Computed values

| Formula | Symmetry | System | experiment | Functional | Calculated band gap [eV] |
|---|---|---|---|---|---|
| Sr4Pd4Sb3As | Imm2 | - | - | HSE06 | 0.00 |
| trigonal SnSi2 | P3m1, no. 156 | - | - | HSE06 | 0.71 |
| tetragonal Na2InGaTe4 | I-4, no. 82 | - | - | HSE06 | 2.20 |
| CaPb2SnTe4 | P4/mmm | +2.4% biaxial strain in the (001) plane, other dimensions held | - | r²SCAN | 1.07 |
| trigonal In2AlN3 | P-3m1, no. 164 | (0001) in-plane biaxial strain of -2.4%, no out-of-plane cell relaxation | - | HSE06 | 2.60 |
| rocksalt AlN | - | -0.8% uniaxial deformation along [111] | unstrained AlN (hexagonal): band gap = 6.2 eV (300 K, direct) | PBE0 | 6.71 |
| Ag4CuAu3Bi4 | I-42m | - | - | HSE06 | 0.00 |
| orthorhombic BaSr2CaS4 | Cmmm, no. 65 | - | - | CAM-B3LYP | 6.13 |
| tetragonal LiLa2AuO2S2 | P-4m2, no. 115 | - | - | PBEsol | 1.43 |
| CdZn4Se3Te2 | Imm2 | - | - | HSE06 | 1.75 |
| tetragonal TiSiTe | P4/nmm, no. 129 | - | - | LDA | 0.00 |
| tetragonal HfZrO4 | P-4m2, no. 115 | under 10 GPa | - | HSE06 | 5.63 |
| tetragonal HfTiMnRu | P4mm, no. 99 | - | - | r²SCAN | 0.00 |
| ZnTaVO6 | P1 | +1% biaxial strain in the (001) plane | - | HSE06 | 4.11 |
| monoclinic BaBi2S3O3 | Cm, no. 8 | - | - | LDA | 0.18 |
| Zn2HgPI3 | Pm | on the lattice of Zn2HgAsI3 | - | HSE06 | 2.35 |
| tetragonal RbClF | I4/mmm, no. 139 | same cell size and shape as CsClF | - | DD-r2SCANH | 7.20 |
| AuIn2Ga | R3m | - | - | AM05 | 0.00 |
| hexagonal ScAg2Al3 | P6/mmm, no. 191 | - | - | HSE03 | 0.00 |
| CaAg2In | Fm-3m | on the lattice of YAg2In | - | HSE06 | 0.00 |
| hexagonal ZrCuSn | P63/mmc, no. 194 | - | - | HSE06 | 0.00 |
| tetragonal BeZn3Te4 | P-4m2, no. 115 | biaxially strained by +2.4% in the (100) plane | - | PBEsol | 1.32 |
| trigonal Ga2AlAs3 | P3m1, no. 156 | biaxially strained by +3.6% in the (0001) plane | - | HSE06 | 0.85 |
| cubic Au2In | Fd-3m, no. 227 | - | - | r²SCAN | 0.00 |